- MnNiSi (space group F-43m): PBE ΔEf -0.23 eV per atom
- LuSr2SbO6 (space group R-3, #148): HSE06 ΔEf -2.75 eV per atom
- AlSiSe (space group R-3m, #166): r²SCAN+rVV10 ΔEf -0.57 eV per atom
- Cs3NaPb4 (space group Cmcm): PBE ΔEf -0.26 eV per atom
- TiNpUO6 (space group Pc, #7): r2SCAN ΔEf -3.55 eV per atom
- Hg2Cs2I5Br (space group C2, #5): r2SCAN ΔEf -1.00 eV per atom
- NpGa6 (space group P4/nbm): PBE ΔEf -0.11 eV per atom
- RuTi2P3 (space group R-3c, #167): r2SCAN ΔEf -1.02 eV per atom
- La3Zr2N5I2 (space group I4/mmm): r2SCAN ΔEf -1.82 eV per atom
- CoLi3O4 (space group Cmmm, #65): r²SCAN+U ΔEf -1.58 eV per atom
- K2MnV2O7 (space group C2/m): r²SCAN+U ΔEf -2.38 eV per atom
- Ti2ScB2N2 (space group R-3m, #166): PBE ΔEf -1.46 eV per atom
- PdMgBr6 (space group Pnn2, #34): r²SCAN+rVV10 ΔEf -0.76 eV per atom
- ScLuSrO4 (space group Cmcm, #63): r2SCAN ΔEf -3.56 eV per atom
- FeF2 (space group P2/m, #10): r²SCAN+U+rVV10 ΔEf -2.48 eV per atom [experiment: FeF2 (P42/mnm): formation enthalpy -686 kJ/mol, or -2.37 eV/atom]
- Ni5Ca3O12 (space group R3, #146): r2SCAN ΔEf -1.62 eV per atom
- Hf3Ru3Ge2Sb (space group P-62m): r2SCAN ΔEf -0.69 eV per atom
- SnHg2S4 (space group I-4, #82): r²SCAN+rVV10 ΔEf -0.31 eV per atom
- BeCuCs2F6 (space group P2_1/m, #11): r2SCAN ΔEf -2.80 eV per atom
- CoLiK2H6 (space group Fm-3m, #225): r2SCAN ΔEf -0.29 eV per atom
- CuCoC2O6 (space group P2_1/c, #14): r2SCAN ΔEf -1.27 eV per atom
- Cr2OF5 (space group I-4m2, #119): r²SCAN+U ΔEf -2.72 eV per atom
- tetragonal CoMg2H5: PBE ΔEf -0.26 eV per atom [experiment: formation enthalpy -215 kJ/mol]
- MoNb4C5 (space group I4/m, #87): r2SCAN ΔEf -0.48 eV per atom
- Rb2(OH)2·H2O (space group Pm, #6): r²SCAN+rVV10 ΔEf -1.34 eV per atom
- Fe5B2 (space group C2/c, #15): PBE ΔEf -0.23 eV per atom
- Rb2MnVF6 (space group Fm-3m): r²SCAN+U ΔEf -3.06 eV per atom
- CdPb2F6 (space group P-3m1, #164): PBE0 ΔEf -2.37 eV per atom
- NbON (space group Pmmn, #59): PBE ΔEf -1.63 eV per atom
- LiMnSi2O6 (space group C2/c): r²SCAN+U+rVV10 ΔEf -2.72 eV per atom
- Ruddlesden–Popper FeSr2O3F: PBE ΔEf -2.55 eV per atom
- KYMn2O6 (space group P4/mmm): r2SCAN ΔEf -2.46 eV per atom